DFT results

* ZrN (space group Fm-3m), added Sn atom, having taken the site of one N, which it pushed off: DFT (r2SCAN) net Bader charge of tin -0.66 e, local magnetic moment on Sn 0 μ_B, defect relaxation volume 32.3 Å^3, minimum Sn-N distance 2.02 Å, minimum Sn-Zr distance 2.52 Å
* single Sn impurity in phosphosilicate glass at 1 P : 8 Si, charge +1, mean over cells' lowest sites: DFT (r2SCAN) (remark: the glass is a bond-switching model) Q$_B$(Sn) 0.89 e, total spin magnetic moment 1 μ_B